Within optB88-vdW//rev-vdW-DF2, an adlayer of SiH on Mo(110) (1.12 nm² cell) (remark: the surface itself rearranges) is found to have a mean formation energy per adsorbate (15.2 per nm², against SiH4(g) and H2(g)) of -0.71 eV.